Calculated properties

[MACE-MPA-0 (machine-learned potential)] wurtzite-kesterite ZnAg2SiS4, Hg substitutional on Zn, substituted fraction x = 1/4: substitution energy = 1.3 eV
[HSE06 hybrid DFT] GaCuBr4 (I-4, #82), neutral Br vacancy, vs. pure elements, 30 atoms/cell: formation energy = 2.7 eV
[HSE06 hybrid DFT] β-Y2Si2O7 (C2/m): calculated widest gap near the Fermi level = 6.595 eV, calculated gap between filled and empty levels = 6.595 eV
[PET-MAD-S 1.6 (machine-learned potential)] Ga4AgAu3Y2 (P-4m2, #115), neutral Au vacancy (5-fold site), vs. pure elements, 30 atoms/cell: formation energy = 1.3 eV
[r2SCAN meta-GGA] β-FeB, (001) surface plane, slab thickness = 5.9 Å: density of states within about 0.2 eV of the Fermi level = 0.398 states/eV per atom, spin polarisation near the Fermi level = -17.60 %, largest spin moment on one atom = 2.546 μB
[vdW-DF-C09] Al6NiCu2Co3 (Pm, #6) (remark: doubtful): density of states within about 0.4 eV of the Fermi level = 0.482 states/eV per atom
[MS1] VRh6Al (P4/mmm): density of states within about 0.4 eV of the Fermi level = 0.727 states/eV per atom
[r²SCAN+D3(BJ)-ATM] Ga3In5Te4Se4 (P3m1, #156), P substitutional on Se (site 2 of 4), substituted fraction x = 1/12 (remark: doubtful: it includes the strain energy of another functional's geometry): substitution energy = 1.4 eV
[HSE06 hybrid DFT] Ba3SrTa2O9 (P-3m1), Ni substituting for Ta, 1 in 4 (remark: doubtful: it includes the strain energy of another functional's geometry): substitution energy = 11.2 eV
[DFT (PBEsol)] Al3ZnSc3Ge2 (P-62m, #189): density of states within about 0.2 eV of the Fermi level = 0.514 states/eV per atom, shear modulus (Hill average) = 60.02 GPa, Young's modulus (Hill average) = 148.8 GPa, elastic constant C11 = 168.8 GPa, elastic constant C12 = 64.31 GPa, elastic constant C13 = 56.46 GPa
[DFT (PBEsol)] Mg3BN3 (P63/mmc, #194), As substitutional on Mg (4-fold site), substituted fraction x = 1/18: substitution energy = 4.7 eV
[MACE-MPA-0 (machine-learned potential)] FeRuLaSi2 (I-4m2, #119): lowest optical phonon at the zone centre (negative if imaginary) = 114.6 cm⁻¹
[DFT-LDA] Hf2ZrNbS8 (Pm), neutral S interstitial, 24-atom cell: density of states within about 0.4 eV of the Fermi level = 0.203 states/eV per atom
[HSE06+D3(BJ)] Ga3In5Se5S3 (P3m1, #156), Hg substitutional on Ga (site 2 of 3), 11.1% Hg substitution: calculated widest gap near the Fermi level = 0.726 eV, calculated gap between filled and empty levels = 0.000 eV, largest spin moment on one atom = 0.088 μB
[N12] TaPt9Cu2 (P4/mmm), Nb substituting for Ta, 1 in 4 (remark: doubtful: it includes the strain energy of another functional's geometry): substitution energy = 0.2 eV
[DFT (PBEsol)] TiAl3-type InPd3, Ni substitutional on In, substituted fraction x = 1/8: density of states within about 0.4 eV of the Fermi level = 0.833 states/eV per atom, spin polarisation near the Fermi level = -8.85 %, net spin moment of the cell = 0.918 μB, largest spin moment on one atom = 0.668 μB